Calculated properties

According to DFT (r2SCAN), Ca on Ga's site next to Li on Ga's site in wurtzite GaN [P63mc] (charge -2, Cs symmetry, atom: the defect's Li, with 4 N as neighbours) (remark: the defect has a further local mode, which wasn't calculated; further local modes may be missing) has an Einstein frequency along the stiffest axis (all other atoms fixed) of 497 cm-1, a single-atom vibrational frequency along the axis of intermediate stiffness with all other atoms frozen of 490 cm-1 and a lowest vibrational wavenumber from the single-atom partial Hessian (all other atoms frozen) of 441 cm-1.
According to DFT (r2SCAN), B on Si's site next to P on Si's site in alpha-quartz SiO2 [P3221] (charge 0, C1 symmetry, atom: the defect's P, with 4 O as neighbours) has an Einstein frequency along the stiffest axis (all other atoms fixed) of 889 cm-1, a single-atom vibrational frequency along the axis of intermediate stiffness with all other atoms frozen of 681 cm-1 and a lowest vibrational wavenumber from the single-atom partial Hessian (all other atoms frozen) of 675 cm-1.
At the DFT (r2SCAN) level, the N$_\text{O}$–C$_\text{Al}$ pair in alpha-Al$_{2}$O$_{3}$ (charge 0, C1 symmetry, atom: the defect's N, with 1 C and 3 Al as neighbours) shows an Einstein frequency along the stiffest axis (all other atoms fixed) of 1074 cm-1, a single-atom vibrational frequency along the axis of intermediate stiffness with all other atoms frozen of 701 cm-1 and a lowest vibrational wavenumber from the single-atom partial Hessian (all other atoms frozen) of 502 cm-1.
At the HSE06 at r2SCAN's lattice level, O on N's site next to a vacancy of N in beta-Si3N4 [P63/m] (charge 0, C1 but nearly Cs symmetry, atom: the defect's O, with 2 Si as neighbours) shows an Einstein frequency along the stiffest axis (all other atoms fixed) of 833 cm-1.
According to DFT (r2SCAN), the H$_\text{i}$–H$_\text{i}$ pair in 4H-SiC (4H polytype, charge 0, C3v symmetry, atom: the other of the defect's two H, with 1 H as neighbours) has an Einstein frequency along the stiffest axis (all other atoms fixed) of 2918 cm-1, a single-atom vibrational frequency along the axis of intermediate stiffness with all other atoms frozen of 1197 cm-1 and a lowest vibrational wavenumber from the single-atom partial Hessian (all other atoms frozen) of 1176 cm-1.
At the DFT (r2SCAN) level, the Ti$_\text{Ga}$–C$_\text{O}$ pair in β-Ga$_{2}$O$_{3}$ [C2/m] (charge -1, at a 4-fold site of O and a 6-fold site of Ga, C1 symmetry, atom: the defect's C, with 3 Ga and 1 Ti as neighbours) shows an Einstein frequency along the stiffest axis (all other atoms fixed) of 886 cm-1, a single-atom vibrational frequency along the axis of intermediate stiffness with all other atoms frozen of 671 cm-1 and a lowest vibrational wavenumber from the single-atom partial Hessian (all other atoms frozen) of 599 cm-1.
According to DFT (r2SCAN), the H$_\text{i}$–Si$_\text{Ge}$ pair in Ge (at the measured lattice, charge -1, C3v symmetry, atom: the defect's H, with 1 Si as neighbours) (remark: the cell may be too small) has an Einstein frequency along the stiffest axis (all other atoms fixed) of 1623 cm-1, a single-atom vibrational frequency along the axis of intermediate stiffness with all other atoms frozen of 815 cm-1 and a lowest vibrational wavenumber from the single-atom partial Hessian (all other atoms frozen) of 813 cm-1.
At the PBEsol at r2SCAN's lattice level, C$_\text{N}$ in Si$_{2}$N$_{2}$O [Cmc2$_{1}$] (charge 0, C1 symmetry, atom: the defect's C, with 3 Si as neighbours) shows an Einstein frequency along the stiffest axis (all other atoms fixed) of 911 cm-1.
According to DFT (r2SCAN), the H$_\text{i}$–C$_\text{i}$ pair in Si (charge +1, Cs symmetry, atom: the defect's H, with 1 C as neighbours) has an Einstein frequency along the stiffest axis (all other atoms fixed) of 2848 cm-1, a single-atom vibrational frequency along the axis of intermediate stiffness with all other atoms frozen of 1049 cm-1 and a lowest vibrational wavenumber from the single-atom partial Hessian (all other atoms frozen) of 954 cm-1.
At the DFT (r2SCAN) level, the H$_\text{i}$–H$_\text{i}$ pair in HfZrO$_{4}$ [Pc] (polar orthorhombic phase, Hf and Zr in alternate (001) planes, charge 0, C1 symmetry, atom: the other of the defect's two H, with 1 H, 1 Zr and 2 Hf as neighbours) shows an Einstein frequency along the stiffest axis (all other atoms fixed) of 3073 cm-1, a single-atom vibrational frequency along the axis of intermediate stiffness with all other atoms frozen of 1100 cm-1 and a lowest vibrational wavenumber from the single-atom partial Hessian (all other atoms frozen) of 679 cm-1.
At the DFT (r2SCAN) level, H$_\text{i}$ in InGaZnO$_{4}$ [P2/m] (Ga and Zn ordered in rows, charge +1, C1 but nearly Cs symmetry, atom: the defect's H, with 1 O as neighbours) shows an Einstein frequency along the stiffest axis (all other atoms fixed) of 3555 cm-1, a single-atom vibrational frequency along the axis of intermediate stiffness with all other atoms frozen of 834 cm-1 and a lowest vibrational wavenumber from the single-atom partial Hessian (all other atoms frozen) of 667 cm-1.
At the DFT (r2SCAN) level, the H$_\text{i}$–Ca$_\text{Hf}$ pair in m-HfO$_{2}$ (charge -1, C1 symmetry, atom: the defect's H, with 1 O, 1 Ca and 1 Hf as neighbours) shows an Einstein frequency along the stiffest axis (all other atoms fixed) of 3070 cm-1, a single-atom vibrational frequency along the axis of intermediate stiffness with all other atoms frozen of 1241 cm-1 and a lowest vibrational wavenumber from the single-atom partial Hessian (all other atoms frozen) of 759 cm-1.
At the DFT (r2SCAN) level, the C$_\text{O}$–Al$_\text{In}$ pair in bixbyite In$_{2}$O$_{3}$ (charge +4, C1 symmetry, atom: the defect's C, with 2 O and 1 Al as neighbours) (remark: further local modes may be missing) shows an Einstein frequency along the stiffest axis (all other atoms fixed) of 1162 cm-1, a single-atom vibrational frequency along the axis of intermediate stiffness with all other atoms frozen of 1151 cm-1 and a lowest vibrational wavenumber from the single-atom partial Hessian (all other atoms frozen) of 428 cm-1.
At the DFT (r2SCAN) level, the H$_\text{i}$–Be$_\text{Ga}$ pair in GaAs (charge 0, C3v symmetry, atom: the defect's H, with 1 As and 1 Be as neighbours) shows an Einstein frequency along the stiffest axis (all other atoms fixed) of 2090 cm-1, a single-atom vibrational frequency along the axis of intermediate stiffness with all other atoms frozen of 367 cm-1 and a lowest vibrational wavenumber from the single-atom partial Hessian (all other atoms frozen) of 364 cm-1.
According to RPBE at r2SCAN's lattice, S$_\text{Si}$ in zinc blende SiGe [F$\bar{4}$3m] (an ordered alloy, charge +2, Td symmetry, atom: the defect's S, with 4 Ge as neighbours) has an Einstein frequency along the stiffest axis (all other atoms fixed, 64-site supercell, single k-point) of 231 cm-1.
According to DFT (r2SCAN), the H$_\text{i}$–B$_\text{N}$ pair in h-BN [P6$_{3}$/mmc] (at the measured lattice, charge -1, Cs symmetry, atom: the defect's H, with 2 B as neighbours) has an Einstein frequency along the stiffest axis (all other atoms fixed) of 2426 cm-1, a single-atom vibrational frequency along the axis of intermediate stiffness with all other atoms frozen of 892 cm-1 and a lowest vibrational wavenumber from the single-atom partial Hessian (all other atoms frozen) of 755 cm-1.
At the DFT (r2SCAN) level, the O$_\text{i}$–H$_\text{i}$ pair in monoclinic ZrO$_{2}$ [P2$_{1}$/c] (charge -1, C1 symmetry, atom: the defect's O, with 1 H, 3 Zr and 6 O as neighbours) shows an Einstein frequency along the stiffest axis (all other atoms fixed) of 969 cm-1, a single-atom vibrational frequency along the axis of intermediate stiffness with all other atoms frozen of 563 cm-1 and a lowest vibrational wavenumber from the single-atom partial Hessian (all other atoms frozen) of 419 cm-1.
At the DFT (r2SCAN) level, B$_\text{Si}$ in zircon-type HfSiO$_{4}$ (charge -1, D2d symmetry, atom: the defect's B, with 4 O as neighbours) shows an Einstein frequency along the stiffest axis (all other atoms fixed) of 794 cm-1, a single-atom vibrational frequency along the axis of intermediate stiffness with all other atoms frozen of 718 cm-1 and a lowest vibrational wavenumber from the single-atom partial Hessian (all other atoms frozen) of 716 cm-1.